Calculated properties

We ran scalar-relativistic r²SCAN on an isolated neutral Br–Rb atom pair (lowest electronic state found, head-on collision, vs. center-of-mass energy) (remark: not checked against measurements) and found that its distance of closest approach (at 1 eV) is 2.072 Å, its distance of closest approach (at 3 eV) is 1.979 Å, its distance of closest approach (at 10 eV) is 1.774 Å, its distance of closest approach (at 30 eV) is 1.486 Å, its distance of closest approach (at 100 eV) is 1.149 Å and its distance of closest approach (at 300 eV) is 0.868 Å.
We ran HSE06 hybrid DFT on Cr migration by the interstitial mechanism in wurtzite GaN in P63mc (path: the lowest for long-range travel within one plane, charge +3) (remark: the supercell may bias an open shell's anisotropy; not checked against measurements) and found that its lowest principal value of the saddle's elastic dipole less the ground state's orientation average (positive if it expands the crystal) is 2.3 eV, its middle principal value of the saddle's elastic dipole less the ground state's orientation average (positive if it expands the crystal) is 8.1 eV and its highest principal value of the saddle's elastic dipole less the ground state's orientation average (positive if it expands the crystal) is 12.3 eV.
We ran r²SCAN + T-matrix and Boltzmann transport on C incorporated on the Ge sublattice (C_Ge) in zinc blende GeSi (ordered model, charge q = 0, n_def = 1×10²⁰ cm⁻³) (remark: this method missed its lab check; the real, disordered material conducts heat much less well) and found that its lattice thermal conductivity at 300 K (with only the defect's mass change) is 84.3 W/(m K) and its lattice thermal conductivity at 300 K (with only the defect's force-constant change) is 90.2 W/(m K).
We ran LAK on r²SCAN geometries on an O atom (bonded to 1 In and 2 Ga at 1.79 to 2.15 Å) in amorphous InGaO_x (In/Ga = 1/5) (defect-free, melt-quenched sample 1) (remark: such values missed their lab check; a learned potential made the glass) and found that its quadrupole coupling C_Q of ¹⁷O is 4.96 MHz.
When a Ga atom (bonded to 4 O at 1.81 to 1.92 Å) in amorphous In-Ga-Zn oxide (In:Ga:Zn = 1:4:1) (defect-free, quenched sample 2) is calculated with r²SCAN with semicore states (remark: such values missed their lab check; a learned potential made the glass), the quadrupole coupling C_Q of ⁷¹Ga is 21.6 MHz.
When H in an interstitial position (H_i) in Ni2Al3 in P-3m1 is calculated with r2SCAN meta-GGA (remark: not checked against measurements), the formation energy relative to that of H's most stable site (extreme Ni-rich limit, where a native defect costs no energy) is 0.00 eV, the formation energy relative to that of H's most stable site (extreme Al-rich limit, where a native defect costs no energy) is 0.00 eV and the formation energy relative to that of H's most stable site (chemical potentials midway between their two extremes) is 0.00 eV.
When wurtzite GaN with 16.7% Zn and 16.7% Sn on the cation sublattice (single-domain, fully relaxed Ga32Zn8Sn8N48 supercell, one special quasi-random structure) is calculated with r2SCAN meta-GGA (remark: not checked against measurements), the piezoelectric constant e33 is 0.87 C/m², the piezoelectric constant e31 is -0.46 C/m², the piezoelectric constant e15 is -0.31 C/m² and the piezoelectric constant e31,f of a clamped film is -0.70 C/m².
We ran RPBE-D3//r²SCAN+rVV10 on BCl3 adsorption on Si(100)-2×1 with a single F on each atom of every dimer (coverage 0.85 per nm², reacted: split into BFCl2 (with F from the surface, unbound) and Cl (on Si), 1 B-Cl bond opened) (remark: not checked against measurements; other products may be lower) and found that its reactive adsorption energy from the gas (negative if exothermic) is -0.62 eV.